formula  system  functional  remark  E_FS − E(site⁰) − E(H2O, gas) [eV]
a regular Al-O bond near the interface of Al2O3 on Ge(001)  0.9 Å into the amorphous Al2O3 from interface 1, the upper (001) face of Ge against Al2O3, total charge 0, reaction: Al-O + H2O → Al-OH + H-O  HSE06 hybrid DFT  one path at one site in one model; an end point may not be fully relaxed; the end is hardly a minimum; not checked against measurements  0.35